DFT results

Within PET-OMat-S (machine-learned potential), Ti2Ta2Co5Ni intermetallic in P4mm (+2% uniaxial strain along [001], other dimensions held) is found to have an energy relative to the unstrained cell of 4.407 meV/atom and a uniaxial stress, positive in tension of 5.221 GPa. InGaAl2P4 in P3m1 (+3% biaxial strain in the (0001) plane, other dimensions held) was studied in PET-OMat-S (machine-learned potential), where its energy relative to the unstrained cell equals 20.88 meV/atom and its mean in-plane stress, positive in tension equals 4.691 GPa.